Crystal; Symmetry; System; Theory; Result
CdLa₂SiO₆; #148; -; HSE06 hybrid DFT; theoretical bandgap energy 5.49 eV
Y₆WO₁₂; #148; biaxially strained by +3% in the (112̄0) plane, cell otherwise fixed; DFT (PBEsol); "E_strain 24.02 meV/atom; mean in-plane stress (negative in compression) 8.924 GPa"